Simulation summary

| compound | symmetry | theory | computed direct band gap [eV] | computed band gap in the presence of spin-orbit coupling [eV] |
|---|---|---|---|---|
| Sc<sub>2</sub>I<sub>2</sub>Br | C2/m | hybrid DFT (HSE06) | 1.04 | 0.83 |